DFT results

Compound; System; Theory; Remark; Result
S diffusion along the fcc-Ir (001) Σ5 twist grain boundary; -; RPBE; the same calculation in r2SCAN missed its lab check; "energy barrier for migration along [310] of the pair formed by S on an Ir site and an Ir vacancy 1.61 eV; energy barrier for migration along [1̄30] of the pair formed by S on an Ir site and an Ir vacancy 1.61 eV; E_m^[310] (S interstitial/interstitialcy) 1.48 eV"
S diffusion along the coincidence interface of Ir(111) with O-terminated α-quartz SiO₂(0001); lattices matched 13:4 by surface cells, in-plane rotation 13.9°, SiO₂ lattice strained to fit by -0.4% and -0.4%; RPBE; "the same calculation in r2SCAN missed its lab check; an idealized interface"; "energy barrier for migration along [1̄01] of the pair formed by S on an Ir site and an Ir vacancy 2.41 eV; energy barrier for migration along [12̄1] of the pair formed by S on an Ir site and an Ir vacancy 2.41 eV; E_m^[1̄01] (S interstitial/interstitialcy) 1.55 eV; E_m^[12̄1] (S interstitial/interstitialcy) 1.55 eV"
S diffusion along the Ir(111)/Ti-terminated TiN(111) coincidence interface; lattices matched 16:13 by surface cells, in-plane rotation 13.9°, TiN lattice strained to fit by 0.8% and 0.8%; r²SCAN; "this method missed its lab check; an idealized interface"; "energy barrier for migration along [1̄01] of the pair formed by S on an Ir site and an Ir vacancy 3.35 eV; energy barrier for migration along [12̄1] of the pair formed by S on an Ir site and an Ir vacancy 3.35 eV; E_m^[1̄01] (S interstitial/interstitialcy) 2.39 eV; E_m^[12̄1] (S interstitial/interstitialcy) 2.39 eV"